Simulation summary

compound; space group; system; method; result
trigonal Hg₂SSe; No. 156; -1% [0001] uniaxial strain; DFT-PBEsol; mean ε_trans 0.324 %
monoclinic AlGaIn₂O₆; No. 8; +1.5% [010] uniaxial strain; DFT (LDA); "cell length a 11.83 Å; b-axis length 3.180 Å; c-axis lattice parameter 5.930 Å; mass per unit volume 6.330 g/cc; avg. NN distance rNN 1.911 Å; shortest bond length from O to its first coordination sphere 1.812 Å"